A (010)-oriented surface of titanium palladium silicide (TiPdSi2) in Pmn21 (5.7 Å thick film) was studied in r²SCAN (remark: doubtful: it includes the strain energy of another functional's geometry), where its surface energy per unit area equals 0.8 J/m². Within PBE+D3(BJ), ordered Al0.25Ga0.75Se0.25S0.75 in P3m1 is found to have a harmonic mean of the directional hole effective masses of 0.429 m_0. A neutral H interstitial in lanthanum titanium bismuth oxide (La2TiBiO6) in R3 (cell size N_atoms = 30) was studied in HSE, where its computed E_gap (HOMO-LUMO) equals 1.612 eV. ordered Ga0.5Al0.5 in Cm was studied in MACE-MPA-0 (machine-learned potential), where its formation energy per atom equals 0.0 eV/atom.